DFT results

Task: estimate the HSE06 + spin-orbit coupling result for the junction between In0.5Ga0.5As0.9375Sb0.0625 and Al0.5625Ga0.4375As0.375Sb0.625 on InP(001).
Answer: electron barrier from the first layer into the second 1.03 eV, hole barrier from the first layer into the second -0.221 eV, computed first layer's gap 0.562 eV and computed second layer's gap 1.37 eV